DFT results

amorphous multicomponent oxide with In, Ga and Zn cations in a mole ratio of 5:1:3, In atom (with a share of the trapped electrons; neighbours O at 2.12, 2.13, 2.15 and 2.36 Å; nearest metal In at 2.90 Å; 1.72 Å from the defect) at an O vacancy holding one H (charge -1; as H on metal; the missing O was bonded to 4 In; nearest metals In at 1.7 Å, In at 1.8 Å, In at 2.2 Å, In at 2.4 Å and Zn at 3.2 Å) by r2SCAN (remark: a learned potential made the glass; it may ionize in a larger cell; metals trap two of the electrons, and in HSE06 such forms are almost never as stable as charge +1) → increase in s-electron count within the atomic sphere relative to the same atom without the defect 0.07